Computed values

Crystal; Space group; Theory; Remark; E_form [eV/atom]
tetragonal Y₄Ga₂N; I4/mmm; DFT (r2SCAN); -; -0.97
orthorhombic Zr₄Zn₃AgIn₄; Imm2; DFT (PBEsol); -; -0.30
rhombohedral LuH₂Br; R3̄m; DFT-LDA; -; -1.29
orthorhombic BeCd₂O₃; Imm2; MACE-MPA-0+D3(BJ) (machine-learned potential); -; -1.62
Sr2Zn3Al4Si; P-4m2; DFT-LDA; doubtful: it includes the strain energy of another functional's geometry; -0.29
orthorhombic ordered W₁.₅Mo₁.₅Al; Pmm2; MACE-MPA-0 (machine-learned potential); -; -0.17
monoclinic ordered In₀.₅Ga₀.₅As₀.₇₅P₀.₂₅; C2; r2SCAN+D3(BJ); -; -0.41
orthorhombic Nb₂Sn; Cmmm; r2SCAN+rVV10; -; -0.16
orthorhombic Pb₂MgSSe₂; Imm2; DFT (r2SCAN); -; -0.91
tetragonal ZrMoNi₂Ge₄; P4mm; hybrid DFT (HSE06); -; -0.40
orthorhombic Ti₃MoCo₂; Fmm2; optB88-vdW; doubtful: it includes the strain energy of another functional's geometry; -0.26
cubic RuAl₃; Pm3̄n; PET-OMAD-S (machine-learned potential); -; -0.42
TaW3; Immm; rev-vdW-DF2; -; -0.09
tetragonal HfSeH₂; I4mm; DFT (PBEsol); -; -0.78
tetragonal TaNb₂W₃; P4/mmm; vdW-DF2; -; -0.07
rhombohedral RbIn₂BiI₆; R3; optB86b-vdW; doubtful: it includes the strain energy of another functional's geometry; -0.93